compound	system	method	remark	transition level ε(0/2-) measured down from the CBM [eV]	transition level ε(0/-) measured down from the CBM [eV]	transition level ε(-/2-) measured down from the CBM [eV]
(O2)_i in low-density a-InGaZnO4 (ρ = 5.24 g cm⁻³)	adjacent to a void, where the charge 0 state is a triplet O2 molecule with one O bound to Zn (2.40 Å) and one bound to no metal	DFT (r2SCAN)	a learned potential made the glass; not checked against measurements, and a related check on crystals missed; one site in one model	0.19	0.28	0.10